{"formula": "the gas-phase reaction Si(OMe)3(OAc) → Si(OMe)3 + OAc", "xc": "a collision-limit estimate on ωB97M-V//PBE0-D3(BJ)", "remark": "not checked against measurements", "upper limit of log10 k∞ (k∞ in s⁻¹) at 200 °C": -39.7, "upper limit of log10 k∞ (k∞ in s⁻¹) at 300 °C": -29.3, "upper limit of log10 k∞ (k∞ in s⁻¹) at 400 °C": -22.0}
{"formula": "gas-phase reaction HfCl2(OiPr)2 → HfCl(OiPr)2 + Cl", "xc": "a collision-limit estimate on CCSD(T)//PBE0-D3(BJ)", "remark": "not checked against measurements", "upper limit of log10 k∞ (k∞ in s⁻¹) at 200 °C": -39.9, "upper limit of log10 k∞ (k∞ in s⁻¹) at 300 °C": -30.0, "upper limit of log10 k∞ (k∞ in s⁻¹) at 400 °C": -23.0}
{"formula": "the gas-phase reaction MoBr → Mo + Br", "xc": "a collision-limit estimate on PBE0-D3(BJ)", "remark": "not checked against measurements", "upper limit of log10 k∞ (k∞ in s⁻¹) at 200 °C": -20.0, "upper limit of log10 k∞ (k∞ in s⁻¹) at 300 °C": -14.0, "upper limit of log10 k∞ (k∞ in s⁻¹) at 400 °C": -9.8}
{"formula": "the gas-phase reaction Sr(guan)2 → Sr(guan) + guan", "case": "guan: N,N'-diisopropyl-2-dimethylamidoguanidinato", "xc": "a collision-limit estimate on ωB97M-V//PBE0-D3(BJ)", "remark": "not checked against measurements", "upper limit of log10 k∞ (k∞ in s⁻¹) at 200 °C": -23.3, "upper limit of log10 k∞ (k∞ in s⁻¹) at 300 °C": -15.4, "upper limit of log10 k∞ (k∞ in s⁻¹) at 400 °C": -9.9}